Formula; Symmetry; Case; measured; Functional; Remark; Valence band maximum below the vacuum level [eV]
(0001)-oriented alpha-quartz silicon dioxide surface; -; 7.3 Å thick; SiO2 (amorphous): ionisation energy = 9.4 eV; HSE06 hybrid DFT; -; 9.68
(11-20)-oriented Mg3STe2 surface; No. 156; 4.4 Å thick; -; HSE06@PBE; -; 6.27
(010)-oriented ordered Sr0.5Ca0.5Zn2P2 surface; No. 12; 6.0 Å thick; -; HSE06@PBE; -; 4.54
InSb3Se3Te3; -; two-dimensional structure; -; HSE06@PBE; doubtful; 5.53
(100)-oriented ordered Si0.5Ge0.5 surface; No. 40; 7.8-Å-thick slab passivated with hydrogen; -; PBE0@PBE; -; 5.25
ordered InTe0.5Se0.5; No. 160; two-dimensional structure, 3-layer stack; -; PBEsol+D3; doubtful; 4.89
BiSbSeTe2; No. 10; two-dimensional structure, 2-layer stack; -; HSE06 hybrid DFT; -; 5.20
(010)-oriented PbSnS2 surface; No. 38; 8.1 Å thick; -; DFT (PBEsol); -; 5.22
(001)-oriented ordered Ge0.5Si0.5O2 surface; No. 4; 7.1 Å thick; -; PBE+D3; -; 8.17
(111)-oriented cubic cadmium(II) fluoride surface; -; 19.0 Å thick; CdF2 (Fm-3m): ionisation energy = 11.7 eV (photoemission threshold, UPS); DFT (PBE); -; 8.26
Ga2SeS; P3m1; sheet, 2 layers; -; PBE+D3(BJ); doubtful; 5.95
Ga3PAs2; Imm2; (100) surface, 4.0 Å film; -; r2SCAN+D3(BJ)-ATM; -; 5.59
(100)-oriented ordered LiBiSe1.5S0.5 surface; No. 44; 11.2 Å thick; -; PBE0@PBE; -; 5.47
indium(III) phosphide; -; (110) surface slab, ca. 10 Å thick; -; DFT (PBEsol); -; 5.17
tetradymite (Bi2Te2S); No. 166; two-dimensional structure, 2-layer stack; -; r2SCAN+D3(BJ); -; 5.41
(11-20)-oriented ordered InP0.6As0.2Sb0.2 surface; No. 160; 8.7 Å thick; -; DFT (PBEsol); -; 4.95
(100)-oriented Pb2Si3C5 surface; No. 5; 15.0 Å thick; -; r2SCAN+rVV10; -; 4.17
(001)-oriented rocksalt gallium(III) nitride surface; No. 225; 8.5 Å thick; "GaN (P63mc): ionisation energy = 7.5 eV (p-type; sum of electron affinity and band gap)"; WC; -; 4.80
(11-20)-oriented Sn2SbCl surface; No. 166; 9.0 Å thick; -; DFT (PBE); -; 4.11
(001)-oriented CdBiS2Cl surface; No. 62; 18.8 Å thick; -; HSE06@PBE; -; 5.61
(11-20)-oriented HgCd2S2Se surface; No. 156; 8.4 Å thick; -; PBE+D4; -; 5.70
TiBrCl; P4/nmm; (100) surface, 6.9 Å film; -; DFT-LDA; -; 3.98
(001)-oriented pseudobrookite magnesium dititanate surface; -; 5.1 Å thick; -; DFT (PBE); -; 6.03
(100)-oriented α-PbO2-type germanium oxide surface; No. 60; 6.5 Å thick; -; HSE06@PBE; -; 9.78